compound & space group & case & experiment & theory & remark & result \\
\hline
BaSrGeAs2 & P21 & biaxially strained by +1.5% in the (001) plane, cell otherwise fixed & - & r2SCAN & - & theoretical smallest direct gap 1.008 eV \\
Nb4FeIr3 & I4/mmm & - & - & SevenNet-0 (machine-learned potential) & - & bulk modulus 208 GPa \\
Sc7Fe2Te2 & Imm2 & - & - & PBEsol+DMFT & - & largest lasting moment of a d shell in the paramagnet 0.281 μB; largest instantaneous moment of a d shell 1.788 μB; mass enhancement of the quasiparticles 1.108 \\
CsCl-type CoFe & - & [001] axis strained by +1.6%, remaining dimensions unchanged & unstrained CoFe (phase not stated): band gap 0 eV (metallic, no gap) & HSE12s & - & theoretical band gap 0.00 eV \\
cubic SrSnO3 & - & biaxially strained by +3% in the (111) plane, cell otherwise fixed & - & PBEsol & doubtful & hole mass (harmonic mean over directions) 1.129 m_e \\
Hg3ZnS2Te2 & P3m1 & - & - & OFR2 & - & theoretical band gap 0.00 eV \\
SbAgSe2 & R-3m & - & SbAgSe2 (Fm-3m): formation enthalpy -91 kJ/mol, or -0.236 eV/atom (298 K, EMF) & r2SCAN & - & energy of formation -0.21 eV/atom \\
Au2Ga2S3Te & C2 & - & - & r2SCAN & without LO-TO splitting & top optical phonon 344 cm-1 \\